DFT results

According to r2SCAN+rVV10, Na2ScGaBr6 in R3, #146 has a volume of 29.6 Å³/atom.